Computed values

## HfZrSe2Te2 [C2/m], sheet, 2 layers
rVV10 results
density of states within about 0.2 eV of the Fermi level: 0.190 states/eV per atom

## HfZrCN(112̄0) surface [R3m], 4.9-Å-thick slab
DFT-PBE results
remark: doubtful
density of states within about 0.2 eV of the Fermi level: 0.442 states/eV per atom

## TiMo₃N₂(010) surface [Imm2], 4.2-Å-thick slab
DFT-PBEsol results
density of states within about 0.2 eV of the Fermi level: 0.723 states/eV per atom

## PdNiSi₂(100) surface [Pmn2₁], 6.8-Å-thick slab
r2SCAN+rVV10 results
density of states within about 0.2 eV of the Fermi level: 0.413 states/eV per atom

## Nb, (110) film, about 12 Å thick, with Ni for the outermost Nb
DFT-PBEsol results
density of states within about 0.2 eV of the Fermi level: 1.268 states/eV per atom

## TiRuSi, (001)-oriented slab, slab thickness of about 7 Å, indexed in the ordered cell, Si atoms nearest the surface replaced with C
DFT-PBEsol results
density of states within about 0.2 eV of the Fermi level: 0.668 states/eV per atom

## L12 LaPd₃(111) surface [Pm3̄m], 4.8-Å-thick slab
DFT (r2SCAN) results
density of states within about 0.2 eV of the Fermi level: 0.318 states/eV per atom

## HfTiSi(001) surface [Cmcm], 10.7-Å-thick slab
DFT-PBE results
density of states within about 0.2 eV of the Fermi level: 1.171 states/eV per atom

## ZrIr₃, (111)-oriented slab, thickness ≈ 9 Å
SCAN results
density of states within about 0.2 eV of the Fermi level: 1.026 states/eV per atom

## HfTiN(100) surface [Pmn2₁], 7.8-Å-thick slab
DFT-PBE results
density of states within about 0.2 eV of the Fermi level: 0.809 states/eV per atom

## Ti3Nb2N5 [Immm], (001) surface, 15.2 Å film
LDA (VWN) results
density of states within about 0.2 eV of the Fermi level: 0.487 states/eV per atom

## MnCoSb4 [P2/m], (110) surface, 5.7 Å film
DFT-PBEsol results
density of states within about 0.2 eV of the Fermi level: 0.559 states/eV per atom
spin polarisation near the Fermi level: -22.18 %
largest spin moment on one atom: 0.397 μB